Compound, Space group, Case, Functional, Remark, Hf-177 isotropic HFCC [MHz], b(¹⁷⁷Hf) in A∥ = a + 2b [MHz]
monoclinic HfO2, P21/c, "C on O's site, charge +3, spin 1/2, on the O site with 3 Hf at a mean 2.08 Å, about C1 symmetry, nucleus: Hf with 6 O at 2.06 to 2.19 Å and 1 C at 2.31 Å, 2.31 Å from the atom with the most spin", PBEsol on HSE06 geometries, the isotropic part lacks core polarization, 14.1, 10.5
zircon-type HfO₄Si, -, "V_Hf–Hᵢ complex, charge 0, spin 1/2, about C1 symmetry, nucleus: Hf with 8 O at 1.99 to 2.40 Å, 2.4 Å from the atom with the most spin", DD-PBE0 on HSE06 geometries, this charge is never the stable one; the isotropic part lacks core polarization, -10.4, -0.45
HfZrO4, Pc, "vacancy of O next to interstitial H, polar orthorhombic phase, Hf and Zr in alternate (001) planes, charge -2, spin 1/2, on the O site with 1 Hf and 2 Zr at a mean 2.11 Å, about C1 symmetry, nucleus: Hf with 7 O at 2.02 to 2.28 Å, 3.39 Å from the atom with the most spin", HSE06, hardly checked against measurements for such a metal; the isotropic part lacks core polarization, -5.98, -0.55